- zinc-blende aluminum arsenide (space group F-43m, cubic), ε_biax = -2% in the (001) plane: DFT (PBE) static dielectric constant ε_0 11.4; vs experiment: unstrained AlAs (zincblende, F-43m): static permittivity 10.1 (298 K)
- InGaAl2N4 (space group P-42m, tetragonal), under +4.5% shear between [110] and [001]: DFT (PBEsol) static dielectric constant ε_0 10.2